Within PBE, barium holmium iron oxide (BaHoFe2O5) [P4/mmm, No. 123] is found to have a mass density of 7.12 g/cm³, a formation energy ΔE_cp relative to the most competing phases of 88 meV per atom and a total DOS at the Fermi energy of 0.58 per eV per atom.